Computed values

## GaN(0001), with OH on three in four of the top Ga atoms and H2O on the rest, reaction O-H* + Hf(NMe2)4 → O-Hf(NMe2)3* + HNMe2 (first ligand exchange), 1.05 nm² supercell
RPBE//r²SCAN+rVV10 results
remark: r2SCAN+rVV10 missed its lab check on barriers; a barrierless path may exist; a lower path may exist; the polar slab has an unscreened field
Ea from the adsorbed state: 0.57 eV
TS energy vs. separated reactants: 1.96 eV

## 2×1-reconstructed Si(100) with both atoms of each dimer terminated by one Cl apiece, reaction Cl* + Si2H6 → H* + SiH2(SiH3)Cl, surface cell area 1.18 nm²
optB88-vdW//r²SCAN+rVV10 results
remark: r2SCAN+rVV10 missed its lab check on barriers; a lower, reacted state exists
activation barrier relative to the adsorbed state: 1.48 eV

## (0001) surface of β-Si3N4 covered by 6.0 NH2 and 6.0 NH per nm², reaction Hf-N-H* + Ti(NMe2)4 → Hf-N-Ti(NMe2)3* + HNMe2 (next cycle's ligand exchange; following N-H* + HfCl4 → N-HfCl3* + HCl and then N-HfCl3* + NH3 → N-HfCl2(NH2)* + HCl and then N-HfCl2(NH2)* + NH3 → N-HfCl(NH2)2* + HCl and then N-HfCl(NH2)2* + NH3 → N-Hf(NH2)3* + HCl; the grafted Hf is bonded to one N and two NH2 of the surface), 1.50 nm² supercell
HSE06-D3(BJ)//r²SCAN+rVV10 results
remark: r2SCAN+rVV10 missed its lab check on barriers
Ea from the adsorbed state: 0.71 eV
TS energy vs. separated reactants: -0.11 eV
barrier for the back reaction of the adsorbed products: 0.83 eV
overall reaction barrier, maximum energy rise from any state to a subsequent state, including product desorption: 0.71 eV

## Si0.5Ge0.5(100), with OH on each dimer's Si and H on its Ge, on alternate sides of the row, etch step (*Ge)2(*GeH)Si(OH) + HBr(g) → (*Ge)2(*GeH)SiBr + H2O(g) (HBr replacing OH), at the Si that starts bonded to O at 1.66, Ge at 2.39, Ge at 2.39 and Ge at 2.46 Å, whose 1.66 Å bond breaks, 1.22 nm² cell
r²SCAN+rVV10 results
remark: this method missed its lab check on barriers; one random arrangement of the alloy
Ea (from the adsorbed state): 0.63 eV
ETS (relative to separated reactants): 0.19 eV
transition-state energy relative to the adsorbed products: 0.90 eV

## a-Al2O3 with an OH site density of 7.2 sites/nm², reaction MoCp2H2 → MoH(C5H5)2* + H* (MoCp2H2 = bis(cyclopentadienyl)dihydridomolybdenum), surface cell area 1.11 nm²
ωB97M-V//r²SCAN+rVV10 results
remark: r2SCAN+rVV10 missed its lab check on barriers; one patch of a glass that a learned potential made; the slab has a lower form
activation barrier relative to the adsorbed state: 2.05 eV
apparent activation energy relative to the separated reactants: 0.82 eV

## otherwise clean Ge(001)-2×1, reaction Cl* + H* → HCl(g) (recombinative desorption) at neighbouring atoms of two dimers in one row (Ge-Cl and Sn-H), 2.56 nm² cell
RPBE//r²SCAN+rVV10 results
remark: r2SCAN+rVV10 missed its lab check on barriers
activation energy barrier (Ea): 0.96 eV
barrier for the back reaction of the adsorbed products: 0.21 eV
overall reaction barrier, maximum energy rise from any state to a subsequent state, including product desorption: 0.96 eV

## silanol-terminated alpha-cristobalite SiO2 (101) surface, 4.9 OH nm⁻², all single silanols, etch step (*NH)2(*O)SiF + H2O(g) → (*NH)(*O)SiF(OH) + *NH2 (H2O breaking the Si-N back bond; NH in place of two of the site's O neighbours), 1.63 nm² supercell
rev-vdW-DF2//r²SCAN+rVV10 results
remark: r2SCAN+rVV10 missed its lab check on barriers
Ea from the adsorbed state: 1.34 eV
ETS relative to the separated reactants: 0.73 eV
ETS − E_intermediate for the reverse step: 0.76 eV

## bare TiN(100) slab, reaction AlMe2(OiPr) → AlMe(OiPr)* + Me* (AlMe2(OiPr) = isopropoxodimethylaluminium), surface cell area 1.16 nm²
r²SCAN+rVV10 results
remark: this method missed its lab check on barriers
activation barrier relative to the adsorbed state: 2.06 eV
apparent activation energy relative to the separated reactants: -0.83 eV

## borophosphosilicate glass with three B and two P to 14 Si (modelled as Si28B6P4O75), reaction P-O + HF → P-F + H-O of one molecule with one P-O bond, at the bond with the lowest transition state found
r²SCAN+rVV10 results
remark: barely checked against measurements; the glass is a bond-switching model; probably about 0.2 eV too low, to judge by coupled cluster on molecules; the molecule may have easier ways to react; a higher saddle may lie on the way; the H passes by way of another atom
ETS − E(lowest state of the molecule beside the bond): 1.01 eV

## hydroxylated monoclinic HfO2(-111) with 2.3 terminal and 2.3 bridging OH/nm², reaction O-H* + RuCp2 → O-Ru(C5H5)* + CpH (first ligand exchange), 1.31 nm² supercell
RPBE//r²SCAN+rVV10 results
remark: r2SCAN+rVV10 missed its lab check on barriers; the reference surface relaxed to a lower form
Ea from the adsorbed state: 2.06 eV
TS energy vs. separated reactants: 2.34 eV
barrier for the back reaction of the adsorbed products: -0.02 eV
overall reaction barrier, maximum energy rise from any state to a subsequent state, including product desorption: 2.36 eV

## H-terminated Ge(001)-(2×1), reaction SiH2Cl2(g) + H* → SiHCl2* + H2(g) (exchange with a surface group; the two bonds swap partners) at a surface Ge atom, 2.56 nm² supercell
r²SCAN+rVV10 results
remark: not checked against measurements; a lower path may exist
Ea from the adsorbed state: 2.12 eV
TS energy vs. separated reactants: 1.85 eV
barrier for the back reaction of the adsorbed products: 2.35 eV
overall reaction barrier, maximum energy rise from any state to a subsequent state, including product desorption: 2.12 eV

## otherwise H-covered Si(001)-2×1, reaction SiH2Cl2(g) → SiH2Cl* + Cl* (dissociative adsorption; SiH2Cl goes to the C atom and Cl to the Si atom) at the two atoms of one dimer (bare Si and bare C), 2.36 nm² cell
RPBE//r²SCAN+rVV10 results
remark: r2SCAN+rVV10 missed its lab check on barriers
Ea from the adsorbed state: -0.05 eV
TS energy vs. separated reactants: 0.29 eV
backward reaction barrier: 1.65 eV
effective energy barrier (largest climb from any state to any later state on the path): 0.34 eV

## amorphous Si2N2O slab bearing NH2 (1.7 nm⁻²), OH (3.4 nm⁻²) and NH (3.4 nm⁻²), reaction O-H* + AsH3 → O-AsH2* + H2, surface cell area 1.18 nm²
optB88-vdW//r²SCAN+rVV10 results
remark: r2SCAN+rVV10 missed its lab check on barriers; its edge-sharing tetrahedra may be unusually reactive; one patch of a glass that a learned potential made; the slab has a lower form
activation barrier relative to the adsorbed state: 2.25 eV
apparent activation energy relative to the separated reactants: 1.90 eV